PBEsol gives Mg5HgSTe5 (Cm) an average distance d_avg from Te to the 4 nearest atoms of 2.786 Å.